Calculated properties

According to r²SCAN, AlIn₅Sb₆ (No. 157) has an energy of formation of -0.2 eV/atom.

At the r²SCAN level, Cu2ZnGeTe4 (I-4) (remark: doubtful: the gap is so narrow that the bands may be crossed or inverted) shows a calculated smallest direct gap of 0.183 eV.

According to PBEsol+SOC, HfNiPt₂ (No. 139) has a density of states within about 0.2 eV of the Fermi level of 0.553 states/eV per atom.

At the PET-OMat-S (machine-learned potential) level, Mn3FeAl4 (P4/mmm) (-1.5% uniaxial strain along [001]) (remark: doubtful: it relaxed to a cell whose proportions differ from the given one's by over 8%) shows a volume of 13 Å³/atom.

According to r2SCAN+rVV10, CrCs₂I₆In (No. 225) (remark: not the ground state) has a net moment of 0.3 μB/atom.

According to GGA-PBEsol, Be8ZrTa3 (Fmmm) has a bulk modulus of 163 GPa.

At the MACE-MPA-0 (machine-learned potential) level, MgPbS₃Sn (No. 156) (remark: without LO-TO splitting) shows a top optical phonon of 285 cm-1.

According to GGA-PBEsol, Cd₂SeTe (No. 115) has a calculated band gap of 0.4 eV.

At the GGA-PBEsol level, Zr2Te (Cmcm) shows a density of states within about 0.2 eV of the Fermi level of 0.716 states/eV per atom.

At the r²SCAN level, AgCuGa₂SeTe₃ (No. 1) (P1 order with 50% unlike pairs) shows a volume of 28 Å³/atom.

At the r2SCAN+D3(BJ) level, AsCdI (No. 11) shows an energy of formation of -0.5 eV/atom.

According to LDA (VWN), AlGaN₄Y₂ (No. 12) (on the lattice of Y2ScAlN4) has a calculated smallest direct gap of 1.546 eV.

At the PET-MAD-S 1.6+D3(BJ) (machine-learned potential) level, InGa2Al3Sb6 (R3) shows an energy of formation of -0.2 eV/atom.

According to HSE06+D3, CClN (No. 59) (at 3 GPa) has a calculated band gap of 6.7 eV.

At the r2SCAN+SOC level, La₃Si₂Zn₄ (No. 189) shows an energy of formation of -0.5 eV/atom.

According to HSE12, GeWZr (No. 129) has a density of states within about 0.2 eV of the Fermi level of 0.400 states/eV per atom.

According to r²SCAN, NiW₄ (No. 87) (-2% biaxial strain in the (001) plane) has a lattice constant a of 6.709 Å, a lattice constant c of 3.298 Å, a density of 17.77 g/cm³, a mean distance to the nearest neighbour of 2.656 Å, a shortest distance from Ni to its first shell of neighbours of 2.674 Å and a longest distance from Ni to its first shell of neighbours of 2.674 Å.

According to r2SCAN+rVV10, GaGeMn₆ (No. 123) (+2% biaxial strain in the (100) plane) has a volume of 13 Å³/atom.

At the SG4 level, γ-TeO2 (P212121) (+2% uniaxial strain along [001]) shows an onset of strong absorption (10 per μm) of 3.324 eV, a reflectance at 589 nm of 19.36 %, a refractive index at 589 nm of 2.572, an extinction coefficient at 589 nm of 0.000, a refractive index at 193 nm of 1.942 and an extinction coefficient at 193 nm of 1.626. In the lab, unstrained TeO2 (phase not stated) shows a refractive index of 2.35 (visible).

According to rVV10, silane (No. 217) (-0.8% biaxial strain in the (111) plane) (remark: doubtful) has a hole mass (harmonic mean over directions) of 1.200 m_e.

At the MACE-MPA-0+D3(BJ) (machine-learned potential) level, LiCd2GaS4 (I-42m) shows a volume of 22 Å³/atom.

At the GGA-PBEsol level, B₂Nb₃ (No. 127) (+1.2% biaxial strain in the (001) plane) shows a volume of 13 Å³/atom.

According to r²SCAN, CuCrO4 (Cmcm) (+1.6% uniaxial strain along [100]) has a spin polarisation near the Fermi level of -94.49 %, a largest spin moment on one atom of 0.653 μB, an energy relative to the unstrained cell of 1.298 meV/atom and a uniaxial stress, positive in tension of 2.315 GPa.

According to GGA-PBEsol, cadmium oxide (No. 225) (+0.8% biaxial strain in the (001) plane) has a density of states within about 0.2 eV of the Fermi level of 0.210 states/eV per atom, a mean Fermi velocity of 2.302 10⁵ m/s, an energy relative to the unstrained cell of 0.957 meV/atom and a mean in-plane stress, positive in tension of 1.564 GPa.